Simulation summary

reaction HI* → H* + I* on Mo(110) precovered with 1.1 PhMe per nm², A = 1.75 nm² / RPBE//rev-vdW-DF2 (remark: any barrier to entering the layer is left out) / apparent activation energy relative to the gas-phase reactant: -0.16 eV
diffusion of the Ti vacancy along the coherent interface of C54 TiSi2(001) with O-terminated α-quartz SiO2(0001), surface unit cell ratio 1:1, rotation angle 0.1°, SiO2 strain -2.9% and -3.4%, axis convention a < b < c / RPBE (remark: the same calculation in r2SCAN missed its lab check; an idealized interface) / defect segregation energy, E_seg, from the TiSi2 bulk to the boundary (negative for attraction): -2.10 eV
amorphous Ga-Zn oxide (Ga:Zn = 1:2), O atom (neighbours Ga at 1.83 Å (which has 4 O), Zn at 1.88 Å (4 O), Zn at 1.92 Å (4 O); 3.75 Å from the defect) at an O vacancy (charge +2; the missing O was bonded to 1 Ga and 2 Zn; nearest metals Zn at 2.4 Å, Ga at 2.4 Å, Zn at 3.0 Å, Zn at 3.2 Å and Zn at 3.5 Å), 1 eV broadening, energy scale calibrated to ZnO's measured peak / r2SCAN with half a core hole (remark: not checked against measurements; a learned potential made the glass) / X-ray absorption cross-section σ at O K-edge peak 1 of 3: 1.30 Mb / O K-edge absorption cross section at the 2nd of 3 peaks: 0.97 Mb / σ_abs at the 3rd of 3 O K-edge peaks: 0.52 Mb
amorphous In-Ga-Zn-O (In:Ga:Zn = 1:2:1), O atom (bonded to 2 In and 1 Ga; 2.86 Å from the defect) at an O vacancy with two H 2.2 and 4.7 Å away (charge +2; as one H on metal and a hydroxyl; the missing O was bonded to 2 In, 1 Ga and 1 Zn; the metals nearest to the vacant site are Zn at 2.0 Å, Ga at 2.1 Å, In at 2.5 Å, In at 2.9 Å and Ga at 3.2 Å) / r2SCAN meta-GGA (remark: such values missed their lab check; a learned potential made the glass) / ¹⁷O quadrupolar coupling constant C_Q: 4.73 MHz / quadrupolar asymmetry parameter ηQ: 0.39
β-Si3N4(0001) with 6.0 NH2/nm² and 6.0 NH/nm², band of the antisymmetric N-H stretch of weakly hydrogen-bonded NH2 bonded to Hf and Si (one mode per cell) at the reacting site before the step N-Hf(NH2)(NMe2)2* + NH3 → N-Hf(NH2)2(NMe2)* + HNMe2 (earlier: Hf(NMe2)4 binds at N-H and loses NMe2 as HNMe2, then NH3 replaces the grafted group's NMe2 with NH2, releasing HNMe2), simulation cell of 1.5 nm² / DFT (PBEsol) (remark: such values missed their lab check in r2SCAN+rVV10) / vibrational frequency in the harmonic approximation: 3446 cm-1
an adlayer of C2H5 on Al-terminated Ni2Al3(10-11), 1.21 nm² cell / RPBE//rev-vdW-DF2 (remark: not checked against measurements; a forced packing, past saturation) / E_f per adsorbate at 9.1 nm⁻² (average, referenced to CH4(g) and H2(g)): 2.39 eV / E_f per adsorbate at 9.9 nm⁻² (average, referenced to CH4(g) and H2(g)): 2.69 eV
Al/Co(0001) (single adatom, 1.5% biaxial compression) / RPBE / d_min(adatom–Co) at the saddle point of the lowest-energy hopping path: 2.35 Å / transition-state height above the clean surface's topmost atom, for the lowest-barrier hop: 1.93 Å / net Bader charge at the saddle point of the lowest-energy hopping path: 0.84 e / abs(ms) of the adatom from Hirshfeld partitioning, saddle point of the lowest-barrier hop: 0.02 μB
hydroxylated wurtzite ZnO(0001) with a bridging OH density of 5.6 × 10¹⁴ cm⁻², surface Zn atom (bonded to 4 O; 1.3 Å below the adsorbate-free surface's top heavy atom; one of 3 alike) beside reacted HCOOH (split into OH (on Zn) and CHO (on O and Zn)), at a coverage of 0.92/nm² / HSE06 ΔSCF on r2SCAN+rVV10 geometries (remark: the slab has an unscreened polarization field; the slab's own field lowers the top's lines by roughly 0.2 eV against the substrate's; its calibration, in a metal, may not carry over; other products may be lower) / Zn 2p3/2 binding energy (referenced to the vacuum level of the adsorbate-free surface, calibrated to one measured line): 1024.57 eV